Simulation summary

r2SCAN ΔSCF predicts that an added B atom (bonded to 2 O at 1.35 Å and 1 N at 1.44 Å; 1.2 Å outside the electrode's outer plane) at interstitial B (1.2 Å outside the electrode's outer plane) in a stack of TiN(001)/m-ZrO2(010)/TiN(001) (+5.5 O/nm²) (remark: atoms' shifts narrowly missed their lab check; one small model of the interface; includes a wider rearrangement of the stack; the oxide's binding energies are probably too high) has a B 1s XPS peak position in binding energy (E_F = 0, calibrated to one measured peak) of 191.40 eV.

r2SCAN ΔSCF on r2SCAN+rVV10 geometries predicts that a B atom (bonded to 3 F, and to N of the surface) of intact adsorbed BF3 on clean cubic TaN(100) in a distorted geometry (coverage 0.65 per nm²) (remark: its lab check passed, but had no case like this; the thin slab distorts; the surface is metastable, as it has a lower form; the slab is probably too thin, so it may be 0.4 eV off) has a B 1s core-level binding energy (CLBE, Fermi-level reference, aligned to one measured peak) of 194.34 eV.

HSE06 ΔSCF on r2SCAN+rVV10 geometries gives a B atom (in B2H6; bonded to 3 H, and to O of the surface) of reacted B2H6 (rearranged) on fluorinated monoclinic HfO2(001) surface with 7.6 bridging F atoms per nm² (coverage 0.95 per nm²) (remark: its lab check passed, but had no case like this; one of several forms of this termination; the surface is metastable, as it has a lower form; other products may be lower) an E_B(B 1s) (adsorbate-free surface E_vac = 0, calibrated to one experimental line) of 195.24 eV.